Computed values

## a-In–Ga–Zn–O with cation ratio In:Ga:Zn = 1:3:2, O atom (bonded to 2 In and 1 Ga; 3.01 Å from the defect) at an O vacancy (charge +2; the missing O was bonded to 2 Ga and 1 Zn; nearest metals Ga at 1.9 Å, Zn at 2.1 Å, Ga at 2.6 Å, Ga at 3.2 Å and Zn at 3.3 Å)
r2SCAN meta-GGA results
remark: such values missed their lab check; a learned potential made the glass
¹⁷O NMR quadrupolar coupling parameter C_Q: 4.02 MHz
η (EFG): 0.56

## a-InZnO (In:Zn = 1:2), O atom (bonded to 2 In and 2 Zn at 2.04 to 2.19 Å), quenched sample no. 4, free of defects
r2SCAN meta-GGA results
remark: such values missed their lab check; a learned potential made the glass
¹⁷O NMR quadrupolar coupling parameter C_Q: 3.20 MHz
η (EFG): 0.03

## amorphous In-Ga oxide (In:Ga = 1:2), O atom (bonded to 1 In and 2 Ga; 3.84 Å from the defect) (the lower in coupling of 2 such) at an O vacancy (charge +2; the missing O was bonded to 1 In and 2 Ga; nearest metals Ga at 2.0 Å, Ga at 2.1 Å, In at 2.2 Å, Ga at 3.3 Å and Ga at 3.5 Å)
LAK on r²SCAN geometries results
remark: such values missed their lab check; a learned potential made the glass; the sign means little, as η is near 1
¹⁷O NMR quadrupolar coupling parameter C_Q: -2.33 MHz

## a-GaZnO (Ga:Zn = 1:5), O atom (bonded to 4 Zn; 3.22 Å from the defect) at an O vacancy (charge 0; the missing O was bonded to 1 Ga and 3 Zn; nearest metals Zn at 1.5 Å, Zn at 1.6 Å, Zn at 1.6 Å, Ga at 2.6 Å and Zn at 3.2 Å)
HSE06 on r²SCAN geometries results
remark: such values missed their lab check; a learned potential made the glass
¹⁷O NMR quadrupolar coupling parameter C_Q: -2.10 MHz

## a-InGaO (In:Ga = 2:1), O atom (bonded to 4 In; 2.73 Å from the defect) at an O vacancy holding two H (charge +2; as one H on metal and a hydroxyl; the missing O was bonded to 4 In; nearest metals In at 2.1 Å, In at 2.2 Å, In at 2.5 Å, In at 2.6 Å and Ga at 3.6 Å)
r2SCAN meta-GGA results
remark: such values missed their lab check; a learned potential made the glass
¹⁷O NMR quadrupolar coupling parameter C_Q: -2.77 MHz
η (EFG): 0.83

## amorphous In-Ga oxide (In:Ga = 1:1), O atom (bonded to 3 Ga at 1.82 to 2.10 Å), defect-free, quenched sample 6
HSE06 on r²SCAN geometries results
remark: such values missed their lab check; a learned potential made the glass
¹⁷O NMR quadrupolar coupling parameter C_Q: 5.36 MHz

## amorphous In-Ga-Zn oxide (In:Ga:Zn = 3:1:1), O atom (bonded to 1 In and 2 Ga; 3.02 Å from the defect) at an O vacancy (charge 0; the missing O was bonded to 3 In and 1 Zn; nearest metals In at 1.8 Å, In at 2.1 Å, Zn at 2.4 Å, In at 2.4 Å and Ga at 2.9 Å)
r2SCAN meta-GGA results
remark: such values missed their lab check; a learned potential made the glass
¹⁷O NMR quadrupolar coupling parameter C_Q: 4.79 MHz
η (EFG): 0.44

## a-In–Ga–Zn–O with cation ratio In:Ga:Zn = 2:3:1, O atom (bonded to 2 In and 2 Zn at 1.95 to 2.21 Å), quenched sample no. 3, free of defects
r2SCAN meta-GGA results
remark: such values missed their lab check; a learned potential made the glass; the sign means little, as η is near 1
¹⁷O NMR quadrupolar coupling parameter C_Q: -1.91 MHz
η (EFG): 0.98